First-principles data

When orthorhombic SrHN(001) (space group Cmcm, #63) (thickness t = 16.3 Å) is calculated with DFT-PBEsol, the electron affinity is 1.40 eV.

When orthorhombic Cd₃S₂Te(010) (space group Imm2, #44) (thickness t = 12.8 Å) is calculated with DFT (r2SCAN), the electron affinity is 4.18 eV.

When orthorhombic ordered Ga₀.₂Al₀.₈P₀.₈As₀.₂(100) (space group Imm2, #44) (thickness t = 3.9 Å) is calculated with r2SCAN+D3(BJ), the electron affinity is 3.62 eV.

We ran DFT (r2SCAN) on tetragonal Na₄OI₂(100) (space group I4/mmm, #139) (thickness t = 11.6 Å) and found that its electron affinity is 1.89 eV.